First-principles data

We ran r²SCAN on a learned potential's geometries on one hydrogen atom introduced into the amorphous Pd$_{80}$Si$_{20}$ structure (mean across supercells) (remark: a learned potential made the glass; too high, as those sites weren't relaxed in DFT) and found that its median energy of its other sites above the most stable is 0.27 eV.
When one hydrogen atom introduced into the amorphous Ta$_{36}$Si$_{14}$N$_{50}$ structure (mean across supercells) is calculated with r²SCAN on a learned potential's geometries (remark: a learned potential made the glass; too high, as those sites weren't relaxed in DFT), the median energy of its other sites above the most stable is 1.42 eV.
We ran r²SCAN on a learned potential's geometries on one oxygen atom introduced into the amorphous Ti$_{42}$Si$_8$N$_{50}$ structure (mean across supercells) (remark: a learned potential made the glass; too high, as those sites weren't relaxed in DFT) and found that its median energy of its other sites above the most stable is 3.67 eV.
We ran r²SCAN on a learned potential's geometries on one oxygen atom introduced into the amorphous W$_2$C structure (mean across supercells) (remark: a learned potential made the glass; too high, as those sites weren't relaxed in DFT) and found that its median energy of its other sites above the most stable is 2.31 eV.
We ran r²SCAN on a learned potential's geometries on one carbon atom introduced into the amorphous Ti$_{42}$Si$_8$N$_{50}$ structure (mean across supercells) (remark: a learned potential made the glass; too high, as those sites weren't relaxed in DFT) and found that its median energy of its other sites above the most stable is 3.25 eV.
When one nitrogen atom introduced into the amorphous W$_2$N structure (mean across supercells) is calculated with r²SCAN on a learned potential's geometries (remark: a learned potential made the glass; too high, as those sites weren't relaxed in DFT), the median energy of its other sites above the most stable is 2.83 eV.
We ran r²SCAN on a learned potential's geometries on an extra C atom in amorphous Ta2N (mean over cells) (remark: a learned potential made the glass; too high, as those sites weren't relaxed in DFT) and found that its median energy of its other sites above the most stable is 2.72 eV.
We ran r²SCAN on a learned potential's geometries on one nitrogen atom introduced into the amorphous WSi$_2$ structure (mean across supercells) (remark: a learned potential made the glass; too high, as those sites weren't relaxed in DFT) and found that its median energy of its other sites above the most stable is 1.86 eV.
When one oxygen atom introduced into the amorphous Ta$_4$N$_5$ structure (mean across supercells) is calculated with r²SCAN on a learned potential's geometries (remark: a learned potential made the glass; too high, as those sites weren't relaxed in DFT), the median energy of its other sites above the most stable is 3.36 eV.